Formula & Space group & Theory & Result \\
\hline
MgReSbBi & I4/mmm, No. 139 & MACE-MPA-0 (machine-learned potential) & lowest zone-centre optic mode frequency (negative when imaginary) -95.32 cm-1 \\
cubic SrZrO3 & - & B3LYP & calculated minimum direct band gap 5.598 eV \\